First-principles data

We ran DFT-r2SCAN on orthorhombic Y$_2$PdAu$_3$ (Pmm2) and found that its lightness in the CIE L*a*b* color space is 74, its redness (a*) is 4, its b* coordinate in CIELAB colour space is 10 and its chroma (C*$_{ab}$) is 10.
We ran DFT-r2SCAN on orthorhombic CaLaSi$_2$ (Pmc2$_1$) and found that its bulk elastic modulus is 64 GPa.
When monoclinic Ba$_3$Bi$_4$O (P2$_1$/c) is calculated with DFT-HSE06, the calculated min. direct gap is 0.20 eV, the calculated E$_g$ (with SOC) is 0.11 eV and the calculated min. direct gap (incl. SOC) is 0.12 eV.
We ran r²SCAN+rVV10 shifted to the HSE06 gap on hexagonal K$_4$Na$_2$SbAs (P$\bar{6}$m2) and found that its RI (long-wavelength limit) is 2.55, its electronic contribution to the dielectric constant is 6.51, its n at 589 nm is 3.27, its birefringence in the long-wavelength limit is 0.050, its 589 nm birefringence is 0.002 and its E$_{onset}$ (direct absorption, α = 1/μm) is 1.05 eV.
When orthorhombic Ba$_2$Ge (Pnma) is calculated with DFT-HSE06, the calculated min. direct gap is 0.31 eV, the calculated E$_g$ (with SOC) is 0.32 eV and the calculated min. direct gap (incl. SOC) is 0.32 eV.
We ran DFT-r2SCAN on La2Pt3Sn (P63/mmc) and found that its average imaginary part of the interband relative permittivity (800–2500 nm) is 27.
When TaV2P (Cmcm) is calculated with DFT-r2SCAN, the plasma frequency ω$_p$ is 3.46 eV, the rms Fermi velocity ⟨v_F²⟩^(1/2) is 3.61 ×10⁵ m/s, the ρ$_{0λ}$ product is 15.6 ×10⁻¹⁶ Ω m², the minimum unscreened plasma frequency is 3.39 eV, the largest intraband plasma frequency is 3.53 eV and the best-axis ρλ is 15.0 ×10⁻¹⁶ Ω m².
When orthorhombic Sc$_3$Ag$_9$Zn$_2$ (Immm) is calculated with DFT-r2SCAN, the real permittivity ε′ at 633 nm is -8.6 and the Im(ε) at 633 nm is 11.
We ran DFT-r2SCAN on orthorhombic CaAgIn$_4$ (Cmcm) (remark: metallic, and in good metals electrons carry most of the heat) and found that its K/G is 2.51, its longitudinal speed of sound is 3.40 km s⁻¹, its transverse speed of sound is 1.74 km s⁻¹, its v$_m$ is 1.94 km s⁻¹, its Debye temperature is 199 K and its minimum phonon thermal conductivity is 0.45 W/m·K.
We ran r²SCAN+rVV10 on K3DyBi2Se6 (C2/m) and found that its V$_{zz}$(Bi) is -2.30 ×10²¹ V/m², its asymmetry parameter of the electric field gradient at Bi is 0.03, its magnitude of e²qQ/h at the Bi site is 23.5 MHz and its highest zero-field quadrupole resonance frequency of the Bi nuclei is 3.92 MHz.
We ran DFT-r2SCAN on La2Al3 (Cmce) and found that its Im ε$_{inter}$ at ħω = 3 eV is 12 and its Im ε$_{inter}$ at ħω = 5 eV is 8.4.
When monoclinic K$_3$Sr$_2$BiO$_6$ (C2/m) is calculated with DFT-r2SCAN, the electron DOS mass m$_{de}$ is 0.56 m₀, the effective conduction band density of states (300 K) is 1e+19 cm^-3, the splitting between the lowest and second-lowest conduction bands is 3.77 eV, the hole mass is 5.2 m₀, the m*$_{DOS}$,h is 15 m₀ and the valence-band effective DOS at room temperature is 1.4e+21 cm^-3.
We ran r²SCAN+rVV10 on hexagonal CaCuBi (P6$_3$/mmc) and found that its calculated band gap is 0.00 eV.
When tetragonal ZrPd$_6$Ag (P4/mmm) is calculated with DFT-r2SCAN, the V$_{zz}$(Zr) is -1.22 ×10²¹ V/m², the asymmetry parameter of the electric field gradient at Zr is 0.00, the magnitude of e²qQ/h at the Zr site is 5.19 MHz, the highest zero-field quadrupole resonance frequency of the Zr nuclei is 1.56 MHz, the V$_{zz}$(Ag) is 0.94 ×10²¹ V/m² and the asymmetry parameter of the electric field gradient at Ag is 0.00.
When triclinic Zn$_3$Cr$_4$(PO$_4$)$_6$ (P$\bar{1}$) is calculated with r²SCAN+U, the separation of the two highest valence bands in the VBM spin channel is 0.02 eV.
When tetragonal InWOF$_2$ (P4/mmm) is calculated with r²SCAN+U, the K/G is 3.83, the longitudinal speed of sound is 4.44 km s⁻¹, the transverse speed of sound is 1.95 km s⁻¹, the v$_m$ is 2.20 km s⁻¹, the Debye temperature is 266 K and the minimum phonon thermal conductivity is 0.76 W/m·K.
When Sc3Mn4Ge4 (Immm) is calculated with DFT-r2SCAN, the n(Ge 4p) per atom summed over filled states is 3.5 and the Ge 4p-band center vs. E$_F$ (occupied states) is -3.14 eV.
We ran DFT-r2SCAN on orthorhombic ScZr$_4$ (Imma) and found that its (ρλ)_max (worst transport axis) is 43.1 ×10⁻¹⁶ Ω m².
When CsTiSe2 (C2/c) is calculated with r²SCAN+rVV10, the energy above the convex hull is 12 meV/atom, the cohesion energy is 4.24 eV atom⁻¹ and the density is 4.09 g/cm3.
When tetragonal Sr$_2$Au$_4$InAl$_3$ (P$\bar{4}$m2) is calculated with DFT-r2SCAN, the Au–Al nearest-neighbor distance is 2.55 Å, the Au–In nearest-neighbor distance is 2.75 Å and the Sr–Au nearest-neighbor distance is 3.42 Å.
When TlGaSiF6 (P3m1) is calculated with r²SCAN shifted to the HSE06 gap, the E$_{onset}$ (direct absorption, α = 1/μm) is 5.78 eV, the calculated E$_{onset}$ − E$_g$ is 0.04 eV, the E$_{onset}$ (direct absorption, α = 10/μm) is 5.80 eV, the linear absorption coefficient (direct transitions, 589 nm) is 0.00 per μm and the theoretical maximum power conversion efficiency of a 0.5 μm thick solar cell from direct absorption is 0.0 %.
We ran r²SCAN+rVV10 on hexagonal In$_3$Sb (P6$_3$/mmc) and found that its n(Sb 5p) per atom summed over filled states is 3.2 and its Sb 5p-band center vs. E$_F$ (occupied states) is -2.72 eV.
We ran r²SCAN+U on monoclinic Ca$_2$CrRhO$_6$ (P2$_1$/c) and found that its total magnetic moment per atom is 0.10 μB/atom.
We ran DFT-r2SCAN on Y2CoNiC (P4/mmm) and found that its abs. cross section per particle volume (small sphere in water, 400–700 nm) is 18 μm²/μm³ and its abs. cross section per particle volume (small sphere in water, 700–1350 nm) is 7.0 μm²/μm³.
We ran r²SCAN+rVV10 on C8H12O2 (P21) and found that its K/G is 2.13, its longitudinal speed of sound is 3.98 km s⁻¹, its transverse speed of sound is 2.14 km s⁻¹, its v$_m$ is 2.39 km s⁻¹, its Debye temperature is 356 K and its minimum phonon thermal conductivity is 1.1 W/m·K.
When monoclinic Pd$_4$Te$_3$Se$_2$ (C2/m) is calculated with DFT-r2SCAN, the plasma frequency ω$_p$ is 3.78 eV, the rms Fermi velocity ⟨v_F²⟩^(1/2) is 5.24 ×10⁵ m/s, the ρ$_{0λ}$ product is 19.5 ×10⁻¹⁶ Ω m², the minimum unscreened plasma frequency is 2.64 eV, the largest intraband plasma frequency is 4.66 eV and the best-axis ρλ is 13.6 ×10⁻¹⁶ Ω m².
When orthorhombic Fr$_4$AtBr$_3$ (Cmmm) is calculated with r²SCAN+rVV10, the energy offset between the first and second valence bands is 0.05 eV.
When Li3CrO4 (Pc) is calculated with r²SCAN+U, the average Li Bader charge is 0.90 e, the average Cr Bader charge is 2.10 e and the average O Bader charge is -1.20 e.
We ran r²SCAN+rVV10 on monoclinic C$_{12}$H$_8$N$_4$Nd$_2$O$_{14}$ (C2/c) and found that its m*$_{DOS}$,h is 3.6 m₀, its valence-band effective DOS at room temperature is 1.7e+20 cm^-3 and its energy offset between the first and second valence bands is 0.00 eV.
We ran DFT-r2SCAN on tetragonal Fe$_2$Pt$_9$Ag (P4/mmm) and found that its N(E$_F$) with SOC is 0.73 per eV per atom.
When hexagonal ZrMn$_3$B$_2$ (P6/mmm) is calculated with DFT-r2SCAN, the Mn–B nearest-neighbor distance is 2.13 Å and the Zr–B nearest-neighbor distance is 2.90 Å.
We ran r²SCAN+rVV10 on La6Ge2SiSe3 (C2/m) and found that its plasma frequency ω$_p$ is 1.18 eV, its rms Fermi velocity ⟨v_F²⟩^(1/2) is 3.27 ×10⁵ m/s, its ρ$_{0λ}$ product is 127 ×10⁻¹⁶ Ω m², its minimum unscreened plasma frequency is 0.96 eV, its largest intraband plasma frequency is 1.30 eV and its best-axis ρλ is 107 ×10⁻¹⁶ Ω m².